Computed values

[PBE+D3(BJ)] AlB5P6 (space group No. 38), at 2 GPa: longest B bond length in the first coordination shell = 1.934 Å, relative volume variation = -5.710 %
[AM05] Pb2Pd3Co5Ge2 (space group No. 25), at 4.5 GPa: magnetization M = 0.2 μB per atom
[PBE+D3(BJ)] InBi2SbS6 (space group No. 160): directionally averaged hole effective mass (harmonic mean) = 0.634 m_e
[GFN1-xTB (tight binding)] GeSi2N4 (space group No. 6), -1.6% biaxial strain in the (100) plane: effective mass of electrons = 1.20 m_e
[PET-OMat-S (machine-learned potential)] MoW6Ta (space group No. 166): K_0 = 277 GPa
[PET-OMAD-S (machine-learned potential)] TiNbSr2O6 (space group No. 123): volume per atom = 12 Å3/atom
[PBE] ordered InP0.8As0.2 (space group No. 44): a-axis length = 4.247 Å, b-axis length = 21.23 Å, c-axis length = 5.999 Å, mass density = 4.745 g/cc, average nearest-neighbor distance = 2.589 Å
[PBEsol] In8P7As (space group Fmm2): E_form = -0.2 eV/atom